{"formula": "removal of CH3 from gaseous CHF2OCH3 to leave CHF2O", "case": "parent molecule: difluoromethyl methyl ether", "xc": "B2GP-PLYP-D3(BJ)//ωB97X-D3(BJ)", "remark": "not checked against measurements", "bond dissociation energy at 0 K [eV]": 3.84}
{"formula": "vapor-phase In(OH) splitting into one indium atom and OH", "xc": "CCSD(T)//ωB97X-D3(BJ)", "remark": "not checked against measurements", "bond dissociation energy at 0 K [eV]": 4.04}
{"formula": "the gas-phase dissociation LaI3 → LaI2 + I", "xc": "ωB97M-V//ωB97X-D3(BJ)", "remark": "not checked against measurements", "bond dissociation energy at 0 K [eV]": 3.90}
{"formula": "gas-phase dissociation GaMe2(OSiH3) → GaMe2 + SiH3O", "xc": "B2GP-PLYP-D3(BJ)//ωB97X-D3(BJ)", "remark": "not checked against measurements", "bond dissociation energy at 0 K [eV]": 5.02}
{"formula": "gas-phase dissociation SeMe(SMe) → SeMe + SMe", "xc": "ωB97M-V//ωB97X-D3(BJ)", "remark": "not checked against measurements", "bond dissociation energy at 0 K [eV]": 2.34}
{"formula": "the gas-phase dissociation Cu(acac)(NH3) → Cu(acac) + NH3", "case": "acac: acetylacetonato", "xc": "PBE0-D3(BJ)//ωB97X-D3(BJ)", "remark": "not checked against measurements", "bond dissociation energy at 0 K [eV]": 1.19}
{"formula": "gas-phase dissociation Ni(MeCp) → Ni + MeCp", "xc": "CCSD(T)//ωB97X-D3(BJ)", "remark": "not checked against measurements", "bond dissociation energy at 0 K [eV]": 3.17}
{"formula": "removal of CO from gaseous Co(CO)2(NO)(NH3) to leave Co(CO)(NO)(NH3)", "xc": "PBE0-D3(BJ)//ωB97X-D3(BJ)", "remark": "not checked against measurements", "bond dissociation energy at 0 K [eV]": 1.27}
{"formula": "gas-phase dissociation dmamp → (CH3)2NCH2C(CH3)2 + O", "case": "parent molecule: 1-dimethylamino-2-methyl-2-propoxyl radical", "xc": "r2SCAN-D4//ωB97X-D3(BJ)", "remark": "not checked against measurements", "bond dissociation energy at 0 K [eV]": 4.08}
{"formula": "gas-phase dissociation WOCl4(NCMe) → WOCl4 + MeCN", "case": "NCMe: acetonitrile", "xc": "r2SCAN-D4//ωB97X-D3(BJ)", "remark": "not checked against measurements", "bond dissociation energy at 0 K [eV]": 0.68}
{"formula": "the gas-phase dissociation BMe3(NCMe) → BMe3 + MeCN", "case": "NCMe: acetonitrile", "xc": "PBE0-D3(BJ)//ωB97X-D3(BJ)", "remark": "not checked against measurements", "bond dissociation energy at 0 K [eV]": 0.21}
{"formula": "splitting of a free SiHI2 molecule into neutral SiI2 and H fragments", "xc": "r2SCAN-D4//ωB97X-D3(BJ)", "remark": "not checked against measurements", "bond dissociation energy at 0 K [eV]": 2.28}
{"formula": "gas-phase dissociation SnMe2F2 → SnMe2F + F", "xc": "CCSD(T)//ωB97X-D3(BJ)", "remark": "not checked against measurements", "bond dissociation energy at 0 K [eV]": 5.28}
{"formula": "gas-phase dissociation GeH2(NMe2) → GeH2 + NMe2", "xc": "B2GP-PLYP-D3(BJ)//ωB97X-D3(BJ)", "remark": "not checked against measurements", "bond dissociation energy at 0 K [eV]": 2.19}
{"formula": "gas-phase dissociation AlH2(OSiMe3) → AlH2 + OSiMe3", "xc": "B2GP-PLYP-D3(BJ)//ωB97X-D3(BJ)", "remark": "not checked against measurements", "bond dissociation energy at 0 K [eV]": 5.86}
{"formula": "the gas-phase dissociation Y(NH2)3 → Y(NH2)2 + NH2", "xc": "ωB97M-V//ωB97X-D3(BJ)", "remark": "not checked against measurements", "bond dissociation energy at 0 K [eV]": 4.25}
{"formula": "splitting of a free NbOF2 molecule into neutral NbOF and F fragments", "xc": "CCSD(T)//ωB97X-D3(BJ)", "remark": "not checked against measurements; some of this molecule's thresholds have a large triples correction", "bond dissociation energy at 0 K [eV]": 6.43}
{"formula": "splitting of a free GeHF2Cl molecule into neutral GeF2Cl and H fragments", "xc": "r2SCAN-D4//ωB97X-D3(BJ)", "remark": "not checked against measurements", "bond dissociation energy at 0 K [eV]": 3.35}
{"formula": "splitting of a free ZrH2F molecule into neutral ZrHF and H fragments", "xc": "ωB97M-V//ωB97X-D3(BJ)", "remark": "not checked against measurements", "bond dissociation energy at 0 K [eV]": 3.19}
{"formula": "the gas-phase dissociation V(OH)3 → V(OH)2 + OH", "xc": "B2GP-PLYP-D3(BJ)//ωB97X-D3(BJ)", "remark": "not checked against measurements", "bond dissociation energy at 0 K [eV]": 3.85}
{"formula": "splitting of a free BFBr2 molecule into neutral BBr2 and F fragments", "xc": "r2SCAN-D4//ωB97X-D3(BJ)", "remark": "not checked against measurements", "bond dissociation energy at 0 K [eV]": 6.84}
{"formula": "gas-phase dissociation Zn(nPr) → Zn + nPr", "xc": "r2SCAN-D4//ωB97X-D3(BJ)", "remark": "not checked against measurements", "bond dissociation energy at 0 K [eV]": 0.52}
{"formula": "splitting of a free GeH2(AsH3) molecule into neutral GeH(AsH3) and H fragments", "xc": "ωB97M-V//ωB97X-D3(BJ)", "remark": "not checked against measurements", "bond dissociation energy at 0 K [eV]": 2.94}
{"formula": "splitting of a free SnF(OH)2 molecule into neutral Sn(OH)2 and F fragments", "xc": "PBE0-D3(BJ)//ωB97X-D3(BJ)", "remark": "not checked against measurements", "bond dissociation energy at 0 K [eV]": 2.88}